## reaction Ru(cymene)(chd)* + O* → Ru(chd)* + cyclo[C(CH(CH3)2)CHCHC(CH3)(O)CHCH]* on Ru(10-15) precovered with 5.9 O per nm², 1.69 nm² cell, chd: 1,3-cyclohexadiene, cymene: p-cymene
rev-vdW-DF2 results
remark: the layer rearranges into a higher form than its reference, and a lower one may exist; the search may have missed a lower arrangement of the layer; an earlier saddle may be higher
d(Ru–C) at the transition state for the bond being cleaved: 3.64 Å
forming C-O bond distance at the TS: 1.84 Å
magnitude of the imaginary vibrational wavenumber at the saddle point, slab kept rigid: 335 cm^-1
net adsorbate charge at the transition state from Bader analysis: -0.79 e
ΔZPE‡ (forward): -0.01 eV